1. I4/mmm TiAl3(001) on F-43m GaAs(110): r²SCAN+rVV10 shortest distance across 2.60 Å, interface dipole -0.248 eV
2. P63/mmc Tl(10-10) on Cmc21 Bi2SiO5(100): r²SCAN+rVV10 shortest distance across 2.51 Å, interface dipole -0.643 eV